VMoSb4 in Cm
functional: r2SCAN
elastic constant C44: 86.0 GPa
elastic constant C55: 69.0 GPa
elastic constant C66: 61.0 GPa
elastic constant C15: 10.7 GPa
elastic constant C25: 9.9 GPa
elastic constant C35: -2.6 GPa

tetragonal TaFe4 in I4/m
functional: r2SCAN
elastic constant C11: 271 GPa
elastic constant C12: 136 GPa
elastic constant C13: 148 GPa
elastic constant C33: 231 GPa
elastic constant C44: 79.8 GPa
elastic constant C66: 64.1 GPa

SrMnRuP2 in I-4m2
functional: r2SCAN
elastic constant C11: 165 GPa
elastic constant C12: 52.2 GPa
elastic constant C13: 56.3 GPa
elastic constant C33: 90.6 GPa
elastic constant C44: 35.2 GPa
elastic constant C66: 67.3 GPa

monoclinic HfZrTiPd4P4 in Pm
functional: r2SCAN
elastic constant C44: 76.5 GPa
elastic constant C55: 62.6 GPa
elastic constant C66: 86.5 GPa
elastic constant C15: 5.8 GPa
elastic constant C25: -7.0 GPa
elastic constant C35: 7.9 GPa

orthorhombic Ca2Pd4Zn5 in Fmmm
functional: r2SCAN
elastic constant C44: 34.4 GPa
elastic constant C55: 47.0 GPa
elastic constant C66: 34.7 GPa

monoclinic NiCu2Au2 in C2/m
functional: r2SCAN
elastic constant C46: -9.9 GPa

CaZn3F8 in Cm
functional: r2SCAN
elastic constant C44: 22.8 GPa
elastic constant C55: 23.6 GPa
elastic constant C66: 22.8 GPa
elastic constant C15: 4.1 GPa
elastic constant C25: 10.3 GPa
elastic constant C35: 3.3 GPa

orthorhombic ScPtSi in Pnma
functional: r2SCAN
elastic constant C11: 226 GPa
elastic constant C12: 86.0 GPa
elastic constant C13: 98.5 GPa
elastic constant C22: 274 GPa
elastic constant C23: 164 GPa
elastic constant C33: 276 GPa

rhombohedral Sc8C3NS3 in R-3m
functional: r2SCAN
elastic constant C11: 261 GPa
elastic constant C12: 67.7 GPa
elastic constant C13: 63.1 GPa
elastic constant C33: 229 GPa
elastic constant C44: 95.8 GPa
elastic constant C14: -12.8 GPa

Bi2ZnO4 in C2/m
functional: r2SCAN+rVV10
remark: elastically unstable
elastic constant C11: 98.5 GPa
elastic constant C12: 18.6 GPa
elastic constant C13: 39.8 GPa
elastic constant C22: 164 GPa
elastic constant C23: 30.9 GPa
elastic constant C33: 61.1 GPa

cubic CeCr2Al20 in Fd-3m
functional: r2SCAN
elastic constant C11: 176 GPa
elastic constant C12: 51.8 GPa
elastic constant C44: 69.7 GPa

monoclinic V2Ga3Al4 in C2/m
functional: r2SCAN
elastic constant C44: 88.2 GPa
elastic constant C55: 34.1 GPa
elastic constant C66: 83.3 GPa
elastic constant C15: -27.3 GPa
elastic constant C25: -3.8 GPa
elastic constant C35: 12.5 GPa

monoclinic ScAl3N4 in Cm
functional: r2SCAN
elastic constant C46: 0.9 GPa

cubic GdAuPb in F-43m
functional: r2SCAN
elastic constant C11: 121 GPa
elastic constant C12: 55.7 GPa
elastic constant C44: 39.1 GPa

tetragonal LaFeRhGe2 in I-4m2
functional: r2SCAN
elastic constant C11: 175 GPa
elastic constant C12: 74.6 GPa
elastic constant C13: 90.0 GPa
elastic constant C33: 142 GPa
elastic constant C44: 58.5 GPa
elastic constant C66: 27.4 GPa

AgGeTaO5 in C2/c
functional: r2SCAN
elastic constant C46: 1.7 GPa